First-principles data

- AuZn4Ga (P4/mmm), Si substituting for Ga, 1 in 4: r2SCAN+D3(BJ) density of electronic states g(E) within roughly 0.4 eV on either side of the Fermi level 0.230 states/eV per atom